1. palladium cadmium selenide Pd5CdSe (P4/mmm, tetragonal): DFT (PBE) (remark: doubtful: it includes the strain energy of another functional's geometry) formation energy per atom -0.26 eV atom⁻¹